Calculated properties

1. monoclinic Ga<sub>3</sub>AlN<sub>3</sub>As (No. 6): PBEsol mean radius of the first coordination shell around the gallium site 1.986 Å
2. monoclinic Sn<sub>3</sub>Pb<sub>3</sub>S<sub>2</sub>Se<sub>4</sub> (No. 5), (010)-plane biaxial strain: -0.5%: PET-OMat-S (machine-learned potential) V/N 27.9 Å³/atom
3. Ga2B4As3Sb3 (P3m1), +2% biaxial strain in the (0001) plane, other dimensions held: r2SCAN strain-induced change in total energy 10.67 meV per atom, mean biaxial stress (tension positive) 4.323 GPa
4. CuSn2 (Fm-3m): LDA+SOC formation energy from the elements 0.00 eV atom⁻¹
5. monoclinic Pt<sub>4</sub>Pd<sub>3</sub>Au<sub>5</sub> (No. 8): LDA density of states N(E) averaged over approximately E<sub>F</sub> ± 0.4 eV 0.926 states/eV per atom
6. K2N3I (P4/mbm): HSE06 mass per unit volume 2.797 g/cc, mean NN distance 2.205 Å, unit cell dimension a 6.127 Å, unit cell dimension c 7.817 Å, average K-site bond length (4 nearest neighbors) 3.004 Å
7. tetragonal MgScSn<sub>2</sub> (No. 123): MACE-MPA-0 (machine-learned potential) bulk elastic modulus 57 GPa
8. tetragonal ZrCrGe (No. 139): PBEsol+DMFT calculated band gap 0.00 eV